DFT results

AlCl3* on Mo(110) by optB88-vdW//rev-vdW-DF2 (remark: the same calculation in rev-vdW-DF2 missed its lab check on binding energies; some starts fell apart, so it may be short-lived) → Gibbs adsorption energy within the harmonic approximation at 200 °C and 10 Pa -1.20 eV, Gibbs adsorption energy within the harmonic approximation at 300 °C and 10 Pa -0.95 eV, Gibbs adsorption energy within the harmonic approximation at 400 °C and 10 Pa -0.71 eV
C$_{2}$H$_{2}$ on Si-terminated tetragonal WSi$_{2}$(112) by r2SCAN+rVV10//rev-vdW-DF2 (remark: the same calculation in rev-vdW-DF2 missed its lab check on binding energies) → Gibbs adsorption energy within the harmonic approximation at 200 °C and 10 Pa -1.26 eV, Gibbs adsorption energy within the harmonic approximation at 300 °C and 10 Pa -0.99 eV, Gibbs adsorption energy within the harmonic approximation at 400 °C and 10 Pa -0.73 eV
Al(Me-amd)(C$_{2}$H$_{5}$)$_{2}$ on the Al/Ni-terminated NiAl(110) surface, Me-amd: N,N'-dimethylacetamidinate by rev-vdW-DF2 (remark: this method missed its lab check on binding energies) → Gibbs adsorption energy within the harmonic approximation at 200 °C and 10 Pa 0.28 eV, Gibbs adsorption energy within the harmonic approximation at 300 °C and 10 Pa 0.63 eV, Gibbs adsorption energy within the harmonic approximation at 400 °C and 10 Pa 0.99 eV
PF3 adsorbed on Ru(0001) by r2SCAN+rVV10//rev-vdW-DF2 (remark: the same calculation in rev-vdW-DF2 missed its lab check on binding energies) → Gibbs adsorption energy within the harmonic approximation at 200 °C and 10 Pa -0.97 eV, Gibbs adsorption energy within the harmonic approximation at 300 °C and 10 Pa -0.72 eV, Gibbs adsorption energy within the harmonic approximation at 400 °C and 10 Pa -0.48 eV
chd adsorbed on Si-terminated hexagonal MoSi2(10-11), chd: 1,3-cyclohexadiene by r2SCAN+rVV10//rev-vdW-DF2 (remark: the same calculation in rev-vdW-DF2 missed its lab check on binding energies) → Gibbs adsorption energy within the harmonic approximation at 200 °C and 10 Pa -0.32 eV, Gibbs adsorption energy within the harmonic approximation at 300 °C and 10 Pa -0.04 eV, Gibbs adsorption energy within the harmonic approximation at 400 °C and 10 Pa 0.24 eV
Ta(CH3O)5 adsorbed on Al-terminated Al3Ta(110) by r2SCAN+rVV10//rev-vdW-DF2 (remark: the same calculation in rev-vdW-DF2 missed its lab check on binding energies; some starts fell apart, so it may be short-lived) → Gibbs adsorption energy within the harmonic approximation at 200 °C and 10 Pa -2.14 eV, Gibbs adsorption energy within the harmonic approximation at 300 °C and 10 Pa -1.80 eV, Gibbs adsorption energy within the harmonic approximation at 400 °C and 10 Pa -1.47 eV
PF$_{3}$ surface species on a NiSi$_{2}$(111) slab with silicon termination by optB88-vdW//rev-vdW-DF2 (remark: the same calculation in rev-vdW-DF2 missed its lab check on binding energies) → Gibbs adsorption energy within the harmonic approximation at 200 °C and 10 Pa 0.78 eV, Gibbs adsorption energy within the harmonic approximation at 300 °C and 10 Pa 1.01 eV, Gibbs adsorption energy within the harmonic approximation at 400 °C and 10 Pa 1.23 eV
CH2CO adsorbed on Pt(111) by rev-vdW-DF2 (remark: this method missed its lab check on binding energies) → Gibbs adsorption energy within the harmonic approximation at 200 °C and 10 Pa -0.53 eV, Gibbs adsorption energy within the harmonic approximation at 300 °C and 10 Pa -0.26 eV, Gibbs adsorption energy within the harmonic approximation at 400 °C and 10 Pa 0.00 eV
AlH$_{2}$(N(CH$_{3}$)$_{2}$) surface species on Al-terminated Al$_{3}$Ti(110) by rev-vdW-DF2 (remark: this method missed its lab check on binding energies; some starts fell apart, so it may be short-lived) → Gibbs adsorption energy within the harmonic approximation at 200 °C and 10 Pa -0.88 eV, Gibbs adsorption energy within the harmonic approximation at 300 °C and 10 Pa -0.60 eV, Gibbs adsorption energy within the harmonic approximation at 400 °C and 10 Pa -0.33 eV
HCl/Ni(111) adsorption system by optB88-vdW//rev-vdW-DF2 (remark: the same calculation in rev-vdW-DF2 missed its lab check on binding energies) → Gibbs adsorption energy within the harmonic approximation at 200 °C and 10 Pa 0.65 eV, Gibbs adsorption energy within the harmonic approximation at 300 °C and 10 Pa 0.83 eV, Gibbs adsorption energy within the harmonic approximation at 400 °C and 10 Pa 1.00 eV
HF adsorbed on Rh(211) by r2SCAN+rVV10//rev-vdW-DF2 (remark: the same calculation in rev-vdW-DF2 missed its lab check on binding energies; the slab's lower magnetic state isn't used) → Gibbs adsorption energy within the harmonic approximation at 200 °C and 10 Pa 0.50 eV, Gibbs adsorption energy within the harmonic approximation at 300 °C and 10 Pa 0.69 eV, Gibbs adsorption energy within the harmonic approximation at 400 °C and 10 Pa 0.88 eV
CH$_{3}$Cl on the Ni/Si-terminated NiSi(010) surface (b < a < c setting) by optB88-vdW//rev-vdW-DF2 (remark: the same calculation in rev-vdW-DF2 missed its lab check on binding energies) → Gibbs adsorption energy within the harmonic approximation at 200 °C and 10 Pa 0.66 eV, Gibbs adsorption energy within the harmonic approximation at 300 °C and 10 Pa 0.87 eV, Gibbs adsorption energy within the harmonic approximation at 400 °C and 10 Pa 1.08 eV
AlCp adsorbed on Al/Co-terminated CoAl(110) by r2SCAN+rVV10//rev-vdW-DF2 (remark: the same calculation in rev-vdW-DF2 missed its lab check on binding energies; the slab's lower magnetic state isn't used) → Gibbs adsorption energy within the harmonic approximation at 200 °C and 10 Pa -2.25 eV, Gibbs adsorption energy within the harmonic approximation at 300 °C and 10 Pa -2.01 eV, Gibbs adsorption energy within the harmonic approximation at 400 °C and 10 Pa -1.77 eV
cyclo[C(CH$_{2}$CH$_{3}$)CH$_{2}$CH$_{2}$CH$_{2}$CH]* on Ir(211) by optB88-vdW//rev-vdW-DF2 (remark: the same calculation in rev-vdW-DF2 missed its lab check on binding energies) → Gibbs adsorption energy within the harmonic approximation at 200 °C and 10 Pa -0.98 eV, Gibbs adsorption energy within the harmonic approximation at 300 °C and 10 Pa -0.69 eV, Gibbs adsorption energy within the harmonic approximation at 400 °C and 10 Pa -0.41 eV
atomic F adsorbate on the Mo$_{3}$Si(110) surface with Si termination by rev-vdW-DF2 (remark: this method missed its lab check on binding energies) → Gibbs adsorption energy within the harmonic approximation at 200 °C and 10 Pa -4.09 eV, Gibbs adsorption energy within the harmonic approximation at 300 °C and 10 Pa -3.88 eV, Gibbs adsorption energy within the harmonic approximation at 400 °C and 10 Pa -3.68 eV
SiBrCl3 adsorbed on Si-terminated ZrSi2(021) (axes c < a < b) by rev-vdW-DF2 (remark: this method missed its lab check on binding energies) → Gibbs adsorption energy within the harmonic approximation at 200 °C and 10 Pa 0.86 eV, Gibbs adsorption energy within the harmonic approximation at 300 °C and 10 Pa 1.11 eV, Gibbs adsorption energy within the harmonic approximation at 400 °C and 10 Pa 1.35 eV